Simulation summary

According to DFT (r2SCAN), MgCu₅S₅Se (P3m1) (-1.5% equibiaxial strain in (0001)) has a length of lattice vector a of 3.681 Å, a length of lattice vector c of 18.64 Å, a ρ of 4.412 g cm⁻³, an average nearest-neighbor distance of 2.257 Å, a min. Mg–1NN distance of 2.361 Å and a distance from magnesium to the furthest atom in its first coordination sphere of 2.444 Å.